La2Se3(110) in #11, 11.3 Å thick layer; OFR2; IP: 5.51 eV